Simulation summary

Q: What does HISS give for Cr_V (site 2 of 4) in CaV4O10 in Pm (substituted fraction x = 1/8)?
A: The M_tot per cell is 1 μB and the maximum local spin moment is 0.968 μB.

Task: estimate the HSEsol result for a MnHgTe2(11-20) slab in R-3m (7.6 Å slab).
Answer: theoretical energy gap 0.00 eV

Task: estimate the r2SCAN+SOC result for neutral V_Cu (site 2 of 3) in Cu2GeTe3 in Fdd2 (supercell size: 24 atoms).
Answer: N(E) within ~0.4 eV of E_F 0.285 states/eV per atom

Task: estimate the mBEEF result for a Pd6AuSb2(010) slab in C2/m (8.3 Å slab).
Answer: work function Φ 4.85 eV

Task: estimate the HSE06+D3(BJ) result for neutral Se_Sn in Hf2SnSSe5 in P3m1 (supercell size: 36 atoms).
Answer: theoretical width of the largest electronic gap close to E_F 1.146 eV and theoretical E_gap (HOMO-LUMO) 1.146 eV

Task: estimate the r2SCAN meta-GGA result for Br_S (site 3 of 3) in Ag2PbGeS4 in Ama2 (doped with 12.5% bromine).
Answer: ⟨d_NN⟩ (dopant site, 3-fold coordination) 2.943 Å and per-atom volume change ΔV/V_0 5.783 %

Task: estimate the PET-OMat-S (machine-learned potential) result for a SrCuMnGe2(100) slab in I-4m2 (6.3 Å slab).
Answer: surface formation energy 1.00 J/m^2

Q: What does HSE12 give for the (11-20) surface of RbCaCO3F in P-6m2 (10.2 Å film)?
A: The theoretical direct band gap is 5.915 eV.

Task: estimate the HISS result for Mn2Co3Si in Cmmm.
Answer: N(E) within ~0.4 eV of E_F 0.382 states/eV per atom, spin polarisation in the vicinity of the Fermi level -36.40 % and maximum local spin moment 3.750 μB

Q: What does vdW-DF-cx give for Cd4Hg3ZnS8 in Pm?
A: The theoretical width of the largest electronic gap close to E_F is 0.553 eV and the theoretical E_gap (HOMO-LUMO) is 0.553 eV.

Q: What does DFT-LDA give for FeIrMnGa in F-43m (remark: doubtful)?
A: The MCA energy (positive for easy-axis anisotropy) is 0.000 meV/atom, the E_MCA/V (easy axis positive) is 0.000 MJ/m³ and the orbital contribution to the magnetic moment of the most magnetic element is -0.031 μB.

Q: What does HSE06 hybrid DFT give for Sn substituting for Nb in NbS in P-3m1 (1 in 18) (remark: doubtful: it includes the strain energy of another functional's geometry)?
A: The energy of substitution is 3.52 eV.

Task: estimate the HISS result for Ga_Au (next to 2 Au and 10 Cu) in Au3Cu13 in Amm2 (substituted fraction x = 1/6).
Answer: N(E) within ~0.4 eV of E_F 0.205 states/eV per atom

Q: What does r2SCAN+rVV10+SOC give for a CaScAu4(101) slab in P4/mmm (13.3 Å slab)?
A: The N(E) within ~0.2 eV of E_F is 0.486 states/eV per atom.

Q: What does rVV10 give for Sb_S (site 2 of 4) in TaNbW2S8 in P-6m2 (substituted fraction x = 1/24)?
A: The N(E) within ~0.4 eV of E_F is 0.525 states/eV per atom.

Task: estimate the optB86b-vdW result for a Hf2Rh2Au(101) slab in P4/mbm (10.3 Å slab).
Answer: work function Φ 3.99 eV

Task: estimate the SG4 result for Au2AgZn in R-3m.
Answer: N(E) within ~0.2 eV of E_F 0.259 states/eV per atom and mean Fermi speed 11.52 10⁵ m/s

Task: estimate the PET-MAD-S 1.6 (machine-learned potential) result for Ti4AgAl5 in P4/mmm.
Answer: average volume per atom 16.1 A^3/atom

Task: estimate the GGA-PBEsol result for a K4ThO4(010) slab in C2/m (3.7 Å slab).
Answer: CBM depth below vacuum 1.27 eV

Q: What does MACE-MPA-0 (machine-learned potential) give for Y5Nb2O12 in C2/m?
A: The average volume per atom is 13.7 A^3/atom.

Q: What does EAM (force field) give for Co6CuPd in Pmm2?
A: The average volume per atom is 11.7 A^3/atom.

Task: estimate the PET-OMAD-S (machine-learned potential) result for LiAl2In3S4Se4 in P-4.
Answer: bulk elastic modulus 30 GPa

Q: What does DFT-LDA give for a PtAuAg2(010) slab in C2/m (8.5 Å slab)?
A: The work function Φ is 4.96 eV.

Task: estimate the GGA-PBEsol result for As_P in AgCuPS4 in I-4 (substituted fraction x = 1/5).
Answer: N(E) within ~0.4 eV of E_F 0.585 states/eV per atom

Task: estimate the MACE-MPA-0 (machine-learned potential) result for Y_Ba (site 1 of 2) in BaTiO3 in C222_1 (substituted fraction x = 1/6).
Answer: energy of substitution -0.39 eV

Q: What does PET-OMat-S (machine-learned potential) give for the (10-10) surface of Pd6Ge2As in P-62m (17.8 Å film)?
A: The surface formation energy is 1.17 J/m^2.

Q: What does r2SCAN meta-GGA give for a Ta5Pt(110) slab in C2/m (9.5 Å slab)?
A: The N(E) within ~0.2 eV of E_F is 0.745 states/eV per atom.

Q: What does vdW-DF2 give for Cr_Ge in kesterite Cu2ZnGeS4 (substituted fraction x = 1/4)?
A: The M_tot per cell is 2.001 μB and the maximum local spin moment is 2.010 μB.

Task: estimate the HSE06 hybrid DFT result for a Sr3Ca4Zn(110) slab in P4/mmm (5.5 Å slab) (remark: doubtful: it includes the strain energy of another functional's geometry).
Answer: surface formation energy 0.40 J/m^2

Task: estimate the HSE06 hybrid DFT result for a CuSO4(101) slab in P-42c (11.8 Å slab).
Answer: magnetic moment 0.17 Bohr magnetons per atom

Task: estimate the HSE06 hybrid DFT result for a BaRu2Ge2(100) slab in Fddd (7.9 Å slab).
Answer: theoretical energy gap 0.00 eV

Task: estimate the r2SCAN meta-GGA result for La4CuPdSn8 in Cm.
Answer: N(E) within ~0.4 eV of E_F 0.349 states/eV per atom and alloy formation enthalpy from the Amm2 parent compounds La2CuSn4 and La2PdSn4 -4.830 meV/atom